First-principles data

formula & symmetry & system & functional & remark & result \\
\hline
alpha-quartz SiO2 & P3221 & C on Si's site & r2SCAN with HSE06 band edges & - & highest stable charge q 1 e; minimum stable charge state -2 e \\
cubic GaP & - & Hf dopant on a Ga site (Hf_{Ga}) & HSE06 hybrid DFT & this method missed its lab check & highest stable charge q 1 e; minimum stable charge state -1 e \\
wurtzite GaN & P63mc & Se on N's site & DD-RSH-CAM & a further charge may be stable; this method missed its lab check & highest stable charge q 1 e; minimum stable charge state 0.00 e \\
α-OSn & - & P dopant on an O site (P_{O}) & r2SCAN+rVV10 with HSE06 band edges & this method missed its lab check & highest stable charge q 0.00 e; minimum stable charge state -1 e \\
anatase O2Ti & I4_1/amd, #141 & Sb dopant on a Ti site (Sb_{Ti}) & DD-RSH-CAM & a charge may not be stable; a further charge may be stable; this method missed its lab check & highest stable charge q 1 e; minimum stable charge state -1 e \\
indium aluminum nitride InAl7N8 & Cm, #8 & Au dopant on an Al site (Au_{Al}), alloy with ordered site occupancy, 4b crystallographic site with 4 adjacent nitrogen atoms, 1.90 Å away on average & HSE06 hybrid DFT & a lower state may be missing & highest stable charge q 1 e \\
beta-CSi & - & vanadium dopant on a C site & HSE06 hybrid DFT & a further charge may be stable; this method missed its lab check & highest stable charge q 3 e; minimum stable charge state 0.00 e \\
m-O2Zr & - & Zn interstitial (Zn_{i}) & HSE06 hybrid DFT & a further charge may be stable; a lower state may be missing; this method missed its lab check & highest stable charge q 2 e; minimum stable charge state 0.00 e \\
3R-MoS2 & - & Ga dopant on a Mo site (Ga_{Mo}) & HSE06 hybrid DFT & not checked against measurements & highest stable charge q 0.00 e \\
trigonal Te & P3_121, #152 & Zn interstitial (Zn_{i}) & DD-RSH-CAM & a lower state may be missing; a further charge may be stable; a charge may not be stable; this method missed its lab check & highest stable charge q 2 e; minimum stable charge state 0.00 e \\
diamond cubic Si & - & substitutional K impurity (K_{Si}) & HSE06 hybrid DFT & a charge may not be stable; a further charge may be stable & highest stable charge q 1 e \\
wurtzite CdS & - & Cl dopant on a S site (Cl_{S}) & HSE06 hybrid DFT & this method missed its lab check & highest stable charge q 1 e; minimum stable charge state 0.00 e \\